Calculated properties

When the 11 O atoms (those within 4 Å of the defect) at an O vacancy holding one H (charge -1; as H on metal; the missing O was bonded to 1 Ga and 2 Zn; nearest metals Ga at 1.8 Å, Zn at 2.1 Å, In at 2.5 Å, Zn at 3.0 Å and Zn at 3.4 Å) in glassy InGaZnO$_{4}$ is calculated with r2SCAN meta-GGA (remark: not checked against measurements; a learned potential made the glass; metals trap two of the electrons, and in HSE06 such forms are almost never as stable as charge +1; includes a lasting rearrangement of the glass; without the cell's charged background, about 0.2 eV higher per unit of positive charge), the average initial-state O 1s BE shift vs. the same atoms in the defect-free cell is 0.15 eV.